DFT results

At the GFN1-xTB (tight binding) level, In2Al5P3As4 [R3m, no. 160] (-1.5% uniaxial strain along [0001]) shows a total energy per atom referenced to zero strain of 1.473 meV/atom and a uniaxial stress (tension positive) of -1.369 GPa. At the PBEsol level, CdHOBr [P63mc] (+4.5% biaxial strain in the (0001) plane) shows a total energy per atom referenced to zero strain of 17.45 meV/atom and an average of the two in-plane principal stresses (tension taken as positive) of 3.678 GPa. At the r2SCAN-L level, delafossite silver indium oxide (+1.6% biaxial strain in the (11-20) plane) shows a total energy per atom referenced to zero strain of 5.702 meV/atom and an average of the two in-plane principal stresses (tension taken as positive) of 3.837 GPa. According to r2SCAN, Cd3ZnS3Te [P3m1, no. 156] (+3% biaxial strain in the (0001) plane, other dimensions held) has a total energy per atom referenced to zero strain of 16.34 meV/atom and an average of the two in-plane principal stresses (tension taken as positive) of 3.133 GPa.